{"formula": "CsSbCl4", "sg": "C2/m", "xc": "r²SCAN+rVV10", "band gap pressure coefficient [meV/GPa]": -67.5, "calculated band gap volume deformation potential [eV]": 1.11, "calculated volume deformation potential of the minimum direct band gap [eV]": 0.15, "incompressibility K [GPa]": 16.4}